First-principles data

constrained RPA (on PBEsol's bands without spin) gives Li4ZnFe3O8 (R-3m) a repulsion U in the frontier d bands by constrained RPA of 3.5 eV, a Hund's coupling J in the frontier d bands by constrained RPA of 0.45 eV and a ratio U/W of the frontier d bands by constrained RPA of 1.11.